Simulation summary

PW91 gives a thin (111)-oriented layer of cadmium (Cd) (around 13 angstroms thick, outermost cadmium swapped out for antimony) (remark: doubtful) a density of states within about 0.2 eV of the Fermi level of 0.443 states/eV per atom.

DFT-PBE gives Na_Zr (site 2 of 2) in Ta2Zr3C5 in C2/m, #12 (on 1 of 9 sublattice sites) a density of states within about 0.4 eV of the Fermi level of 0.212 states/eV per atom.